* Ti2VFe (P4/mmm), (110) surface, 8.3 Å film: HSE03 density of states within about 0.2 eV of the Fermi energy 0.789 states/eV per atom
* Zr2N2Se (P63/mmc), (10-11) surface, 6.1 Å film: r2SCAN conduction band minimum below the vacuum level 4.8 eV
* Fe4MnSc (F-43m, #216): PBEsol+SOC density of states within about 0.4 eV of the Fermi energy 1.156 states/eV per atom, maximum local spin moment 3.440 μ_B, largest orbital moment magnitude on any atom 0.038 μ_B
* GeSe (Cm, #8), neutral vacancy on the Ge sublattice (3-fold site), germanium-rich, 30 atoms/cell: PBEsol ΔE_f 0.8 eV
* HfZr2NbN4 (P2/m): HSE12s density of states within about 0.4 eV of the Fermi energy 0.309 states/eV per atom
* CuMoTi2(110) (Fm-3m, #225), thickness t = 8.7 Å: WC (remark: doubtful: it includes the strain energy of another functional's geometry) surface formation energy 2.3 J/m2
* Rh4FeMg2Ge (P4/mmm, #123), neutral vacancy on the Mg sublattice (site 2 of 2), 32-atom simulation cell: PBEsol+DMFT maximum PM-phase persistent d-shell moment 3.025 μ_B, maximum equal-time d-shell moment 3.147 μ_B
* MnLiF4(001) (P21/c, #14), thickness t = 13.1 Å: r²SCAN+rVV10 conduction band minimum below the vacuum level 5.3 eV